{"compound": "ordered Mg0.25Cd0.25Zn0.5O", "space_group": "#82", "system": "neutral V(Mg), simulation box of 32 atoms", "method": "DFT (PBEsol)", "remark": "doubtful: the moment doesn't fit the electron count, so bands are partly filled on this k-mesh", "calculated widest gap near the Fermi level [eV]": 0.748, "calculated gap between filled and empty levels [eV]": 0.000}